- LuNiAl₂(001) surface [Cmcm, No. 63], 10.2 Å film: r²SCAN electron work function 4.1 eV
- MoAlN₂ [P3m1, No. 156]: rev-vdW-DF2 density of states N(E) averaged over approximately EF ± 0.4 eV 0.625 states/eV per atom